Calculated properties

VRa₂Cl₆ (space group P2₁/c); r2SCAN+U+rVV10; calculated least direct gap 3.14 eV; calculated band gap with spin-orbit coupling 3.02 eV